DFT results

| crystal | case | theory | remark | Gibbs energy of the product complex relative to the separated reactants (25 °C) [kJ/mol] |
|---|---|---|---|---|
| aqueous Si(OSiH3)F2-OSiH3 + H3PO4 + H3O⁺ reaction (Si–O cleavage, SiO2 cluster model) | 3 additional explicit water molecules, 1 M preassociated etchant, associative pathway | r²SCAN-D4/SMD//B3LYP-D4 | this method missed its lab check | 47.4 |
| the aqueous cleavage of the Si-Si bond of Si(SiH3)(OH)2-SiH3 (a cluster model of silicon) by F⁻ | 2 further explicit waters, etchant at 1 mol/L, associative path | r²SCAN-D4/SMD//B3LYP-D4 | this method missed its lab check | -92.8 |